DFT results

Q: What does PBEsol+D3 give for a two-dimensional crystal of monoclinic InSb3STe5 in Cm, No. 8 (3L) (remark: doubtful)?
A: The ionisation energy is 5.09 eV.

Task: estimate the TASK result for a two-dimensional crystal of orthorhombic AuInTe2 in Pccm, No. 49 (1-layer slab).
Answer: ionisation energy 5.85 eV

Q: What does PBEsol+D3(BJ) give for a (10-10)-oriented surface of hexagonal strontium telluride (SrTe) in P63/mmc, No. 194 (11.9 Å thick layer)?
A: The ionisation energy is 4.97 eV.

Task: estimate the r²SCAN result for the (100) surface of Na4LiI5 in Immm (8.9 Å film).
Answer: ionisation energy 5.96 eV

Task: estimate the r2SCAN+D3(BJ)-ATM result for the (010) surface of SrCuInS3 in P21/m (7.8 Å film).
Answer: ionisation energy 5.04 eV

Q: What does GGA-PBEsol give for a (0001)-oriented surface of hexagonal beryllia (BeO) in P63/m, No. 176 (4.1 Å thick layer)?
A: The ionisation energy is 7.22 eV.

Q: What does GGA-PBEsol give for a (11-20)-oriented surface of trigonal In2GaPSb2 in P3m1, No. 156 (6.5 Å thick layer)?
A: The ionisation energy is 4.78 eV.

Q: What does r2SCAN+D3(BJ) give for a (11-20)-oriented surface of rhombohedral In4PSb3 in R3m, No. 160 (9.0 Å thick layer)?
A: The ionisation energy is 4.93 eV.